RhAl [Pm-3m], B trapped at a vacancy of Al, B next to 4 Rh and 1 Al by r2SCAN meta-GGA (remark: rough, from a coarse k-mesh) => relaxation volume -3.7 Å^3
Cl loss from SiClF₃* to give SiF₃* and Cl* on Si-terminated C49-TiSi₂(021) (a axis shortest, b axis longest) by optB88-vdW//rev-vdW-DF2 (remark: the same calculation in rev-vdW-DF2 missed its lab check; the saddle is mainly another motion than the bond's breaking) => transition-state energy relative to the adsorbed reactant 0.40 eV, apparent activation energy relative to the gas-phase reactant 0.08 eV
ordered Ge₀.₂₅Si₀.₇₅ [P-4m2], Sc_Ge center, alloy with an ordered atomic arrangement by HSE06 hybrid DFT (remark: a charge may not be stable; this method missed its lab check on levels) => zero-phonon line (ZPL) for electron capture at q = 0 0.67 eV, structural relaxation energy after a defect of charge 0 captures an electron 0.18 eV, mean phonon energy of the q → q − 1 electron-capture transition with q = 0 27 meV, lower limit on the Huang–Rhys factor for electron capture by a center of charge 0 6.8, classical barrier for nonradiative electron capture in the 0 charge state 0.32 eV, luminescence band maximum for radiative capture of an electron by the defect with charge 0 0.49 eV
RuAl [Pm-3m], free-standing 1.2 nm diameter [110] nanowire, 36 atoms per repeat, as Al18Ru18 by r2SCAN meta-GGA (remark: this method missed its lab check on elements' work functions; magnetic here, unlike the bulk, perhaps spuriously) => work function Φ 4.21 eV
aqueous cleavage of the Si-B bond of SiH2(OH)-BH3⁻ (a cluster model of boron-doped silicon) by OH⁻, 3 additional explicit water molecules, 1 M etchant, direct pathway without adduct formation by PBE0-D3(BJ)/SMD//B3LYP-D4 (remark: this method missed its lab check; the change with temperature is unreliable; continuum solvation is poor at so high a charge) => log₁₀(k_TST/s⁻¹) per bond (80 °C, [etchant] = 1 M) -11.0
gas-phase dissociation TaCl5(thf)⁺ → TaCl4(thf)⁺ + Cl, thf: tetrahydrofuran by ωB97M-V//ωB97X-D3(BJ) (remark: not checked against measurements) => dissociation energy D_0 0.67 eV
bare m-HfO₂(-111) surface, F atom (bonded to Mo; F-Mo 1.84 Å) of intact adsorbed MoF6, adsorbed at a surface density of 0.76 × 10¹⁴ per cm² by r²SCAN on r²SCAN+rVV10 geometries (remark: at best metastable, as a reacted form is lower; less sure, as electrons probably drifted into a level that the hole pulls down) => Bader charge on F in the core-hole state, including the charge of the hole 0.06 e, extra electrons in the adsorbate's Bader volumes with the core hole relative to the ground state (overestimate of charge transfer) 0.48
gaseous TiCl4(NH3)⁺, doublet, cation of: amminetetrachlorotitanium by ωB97X-D3(BJ) => Hirshfeld charge q(Ti) 0.46 e, least positive Hirshfeld charge at a single Cl center -0.01 e, maximum Hirshfeld partial charge among the Cl atoms 0.11 e, sum of Hirshfeld atomic charges over the NH3 ligand 0.39 e, Ti Hirshfeld spin population 0.01, min. Hirshfeld spin on one Cl atom 0.00
OsAl [Pm-3m], single Os self-diffusion hop by the vacancy mechanism, migration path of 3 Å, initial-to-final site vector (1, 0, 0) in crystal coordinates by RPBE + a wind-force scattering model (remark: the same calculation in r2SCAN missed its lab check; its sign is often wrong in transition metals) => electromigration wind-force coefficient K, Z*_wind × ρ, with j parallel to the jump vector (negative = force in the direction of electron flow) -94 μΩ·cm
amorphous InGaZnO4, O atom (bonded to 1 In, 2 Ga and 1 Zn; 2.74 Å from the defect) at an O vacancy (charge +2; the missing O was bonded to 2 In and 2 Ga; nearest metals Ga at 2.2 Å, In at 2.3 Å, Ga at 2.3 Å, In at 2.7 Å and Zn at 3.0 Å) by HSE06 on r²SCAN geometries (remark: such values missed their lab check; a learned potential made the glass; includes a lasting rearrangement of the glass) => C_Q(¹⁷O) -3.48 MHz
Hf₀.₅Zr₀.₅O₂:(Nb,N) in the polar Pca2₁ phase, 6.25% cation-site Nb and 3.12% anion-site N, fully relaxed, one Hf₁₅Zr₁₅Nb₂O₆₂N₂ SQS, uniform shift-across (SA) switching path through Pbcm, O passing through the cation planes by DFT (PBEsol) (remark: the same calculation in r2SCAN+rVV10 missed its lab check; real films switch at far lower fields) => forward-switching intrinsic E_c, from the steepest gradient of the energy–polarization path 15.9 MV/cm, intrinsic coercive field from max. dE/dP along the path, backward switching 15.6 MV/cm
hydroxylated h-La₂O₃(0001) (10.0 OH nm⁻²), band of the bend of OH bonded to three La (mixed with the bend of OH bonded to two La; the 4th highest in wavenumber of 6 such; 5 modes per cell), 1.2 nm² per periodic cell by r²SCAN+rVV10 (remark: not checked against measurements; one of several forms of this termination) => IR band intensity per simulation cell (electric field along the surface normal) 54 km/mol
gaseous Si(GeH3)Cl3, name: trichloro(germyl)silane by CCSD(T)//ωB97X-D3(BJ) (remark: not checked against measurements) => adiabatic ionisation energy 9.66 eV, adiabatic EA 0.55 eV, vertical detachment energy of the anion 2.73 eV
neutral loss of NH₂ on electron ionization of gaseous VO(NH₂)₃ (products: VO(NH₂)₂⁺ + NH₂ + 2 e⁻) by ωB97M-V//ωB97X-D3(BJ) (remark: not checked against measurements) => thermodynamic threshold energy at 0 K 10.93 eV
Ba-alloyed SrTiO₃ perovskite with 4 Ba on the Sr sublattice per 8 formula units, one quasi-random cell, (001) film clamped to the lattice of SrVO3, space group P42mc by r²SCAN+rVV10 (remark: not checked against measurements; for one orientation of the dopants) => largest oxygen shift from the ideal position 0.11 Å
SiC adsorbed on Al/Ni-terminated NiAl(110) by r²SCAN+rVV10//rev-vdW-DF2 (remark: the same calculation in rev-vdW-DF2 missed its lab check) => formation energy referenced to gas-phase CH₄, SiH₄ and H₂ 2.29 eV
gas-phase dissociation SiMeF2⁻ → SiF2⁻ + CH3 by ωB97M-V//ωB97X-D3(BJ) (remark: not checked against measurements) => dissociation energy D_0 3.15 eV
pristine W(110), ordered monolayer of the phosphonic acid C18H39O3P (R-PO(OH)2 → RPO3* + H2, R = octadecyl), Γ = 3.54 molecules nm⁻², 1/cell by optB88-vdW on rev-vdW-DF2 geometries (remark: not checked against measurements) => energy change per molecule on reaction of the gas with the uncoated surface (negative if energy is released) -5.52 eV
zinc-blende silicon carbide, Ni_Si center by HSE06 hybrid DFT (remark: this method missed its lab check) => minimum stable charge state -1 e
(2×2)-O_hcp/Ru(0001) at θ_O = 0.25, C atom (bonded to 3 H and C) of intact adsorbed BuSH, adsorbed at a surface density of 0.99 × 10¹⁴ per cm² by r²SCAN ΔSCF on r²SCAN+rVV10 geometries (remark: its lab check passed, but had no case like this) => BE(C 1s) relative to the Fermi edge with single-line experimental calibration 284.30 eV
monoclinic P21/c phase of ZrO₂ with 3.12 cat.% Ca, a compensating O-vacancy site fraction of 1.56% and an uncompensated one of 3.12%, zero stress, one Zr₃₁CaO₆₁ special quasirandom structure (SQS) by HSE06 hybrid DFT (remark: not checked against measurements; only r2SCAN+rVV10 found the lowest electronic state) => calculated bandgap (counting any defect levels) 0.9 eV
bilayer of α-In2Se3-type In2S3 (fourfold side down) sliding from AbBcA BcCaB to AbBcA CaAbC stacking, stacking order: bottom → top, anions: uppercase by DFT-LDA (remark: not checked against measurements; rough, as the gap is nearly or fully closed; a layer's own planes slip at some shifts, so it may keep its form only by symmetry; a change to the β form may be easier than sliding) => sliding barrier (out of AbBcA BcCaB stacking) 22.82 meV per unit cell, sliding barrier per area (out of AbBcA BcCaB stacking) 1.802 meV/Å², sliding barrier (out of AbBcA CaAbC stacking) 20.30 meV per unit cell
amorphous In-Ga-Zn oxide (In:Ga:Zn = 2:3:1), O atom (bonded to 2 In, 1 Ga and 1 Zn; 3.94 Å from the defect) at an O vacancy (charge 0; the missing O was bonded to 1 In and 2 Ga; nearest metals Ga at 1.4 Å, Ga at 1.7 Å, In at 2.3 Å, Ga at 3.5 Å and Zn at 3.6 Å) by r2SCAN meta-GGA (remark: such values missed their lab check; a learned potential made the glass; the sign means little, as η is near 1) => C_Q(¹⁷O) -2.27 MHz, quadrupole asymmetry parameter η 0.96
diamond cubic Si [Fd-3m], Te on Si's site next to interstitial Cl, charge +1, C1 but nearly Cs symmetry, local vibrational mode: the only one, mainly a stretch of Si-Cl by r2SCAN meta-GGA (remark: may depend on the cell's size and k-points) => isotope shift of the harmonic wavenumber (³⁷Cl in place of ³⁵Cl at the defect's Cl) -3.9 cm-1, isotopic shift Δν in the harmonic approximation (³⁰Si relative to ²⁸Si at a site 2.07 Å from the Cl of the defect) -6.3 cm^-1
cyclo[CH2CH2CH2CH2CH2] adsorbed on N-terminated ε-TaN(10-11) by rev-vdW-DF2 (remark: this method missed its lab check on binding energies) => ΔG_ads (harmonic approximation, 200 °C, 10 Pa) 0.44 eV, ΔG_ads (harmonic approximation, 300 °C, 10 Pa) 0.69 eV, ΔG_ads (harmonic approximation, 400 °C, 10 Pa) 0.93 eV
wurtzite-phase ZnO with an uncompensated oxygen vacancy concentration of 2.08% of O sites, single-domain configuration, supercell of Zn₄₈O₄₇, σ_ij = 0 for all components by HSE06 hybrid DFT (remark: not checked against measurements) => e33 1.09 C/m2, e31 -0.53 C/m2, e15 -0.39 C/m2, effective piezoelectric stress coefficient e31,f of a clamped film -1.04 C/m2
scission of the Si-N bond of Si(NH₂)₂F-NHSiH₃ (a Si3N4 model cluster) by OH⁻ in aqueous solution, no further explicit waters, etchant at 1 mol/L, associative path by B3LYP-D4/C-PCM (remark: this method missed its lab check; with so few waters the separated reactants lie too high, so the etchant seems too reactive; ωB97M-V's Si-N barriers are far below those from measured etch rates) => free energy difference at 25 °C between the two points that fix the ωB97M-V barrier (upper minus lower) 69.8 kJ mol⁻¹
dissociation of adsorbed Mo(NH₂)F₆ into adsorbed Mo(NH₂)F₅ and F on Mo/N-terminated β-Mo₂N(001) by harmonic transition-state theory on RPBE//rev-vdW-DF2 (remark: the program warned about an electronic state) => log10 of the forward rate constant in s⁻¹ at 200 °C 13.0, log10 of the forward rate constant in s⁻¹ at 300 °C 13.1, log10 of the forward rate constant in s⁻¹ at 400 °C 13.1, log10 of the reverse rate coefficient in s⁻¹ per surface site at 300 °C, for unit coverages of the reacting species 4.2
porous organosilicate glass (SiCOH) with two methyl groups to three Si (modelled as Si27C18O45H54), reaction Si-O + HCl → Si-Cl + H-O of one molecule with one Si-O bond, at one 1.63 Å bond picked for a low transition state, with the attacked Si bonded to 3 O and 1 C, and the leaving O to 2 Si at an angle of 144° to the bond by PBE0-D3(BJ) on r²SCAN+rVV10 geometries (remark: the glass is a bond-switching model) => calculated zone-centre energy gap of the cell prior to the molecule's arrival 7.82 eV, calculated reactant-state energy gap of the cell at the Gamma point (molecule alongside) 7.71 eV, calculated Γ-point band gap of the cell at the transition state 7.18 eV, calculated zone-centre energy gap of the cell at the product geometry 7.74 eV
the aqueous equilibrium [AuCl2(H2O)2]⁺ ⇌ [AuCl2(OH)(H2O)] + H⁺ by ωB97M-V/SMD//B3LYP-D4 with no outer waters and a literature proton hydration energy (remark: this method missed its lab check; the method's mean absolute error on like measurements is 4.1 log units) => acid dissociation constant (pKa) at 25 °C -8.0, standard Gibbs free energy of reaction at 25 °C -45.6 kJ mol⁻¹
an O vacancy in amorphous Ga-Zn oxide (Ga:Zn = 1:5), mean over samples by r²SCAN + transition-state theory (remark: a learned potential made the glass; not checked against measurements) => activation energy of the defect's diffusivity at charge +2, 100 to 400 °C 1.44 eV
SiO₂ film on the Si(001) substrate in model 2, O atom (bonded to 2 Si at 1.67 to 1.68 Å with an angle of 142°; 2.9 Å from the defect's centre; 2.0 Å into the Si from the interface) at a regular Si-Si bond with added 2 H (charge 0; 1.3 Å into the Si from the interface) in a stack by r²SCAN ΔSCF on HSE06 geometries (remark: atoms' shifts narrowly missed their lab check; one small model of the interface; atoms move off their sites; the named bond stays whole, and another breaks; includes this model's interface dipole) => ΔE_B(O 1s) referenced to the average line position inside the a-SiO₂ layer without the defect -1.52 eV